First-principles data

Within r2SCAN, CsSc$_{2}$ThTe$_{2}$ (Amm2, #38) is found to have a total magnetic moment per atom of 0.0 μ_B/atom.